First-principles data

formula & symmetry & case & method & calculated band gap E$_{g}$ [eV] \\
\hline
FeMn$_{3}$B$_{2}$ & Fmm2 & -1% biaxial strain in the (001) plane & HSE12s & 0.00 \\